Calculated properties

When Mn₂CaTl₃Cl₉ (space group P3̄m1, #164) is calculated with r2SCAN+U+rVV10, the mean spins with what they induce (Mn) is 5 μB.